Simulation summary

When a vacuum-separated ZrO2 (010) slab containing 6 cation planes and constructed from the non-centrosymmetric orthorhombic structure (space group Pca2_1) (top and bottom surfaces each with 1 adsorbed HF per 27 Å² cell, polar direction c) is calculated with LDA on r2SCAN+rVV10 geometries (remark: not checked against measurements; sensitive to the arrangement of H), the magnitude of the vacuum-level offset between the two faces is 0.01 eV.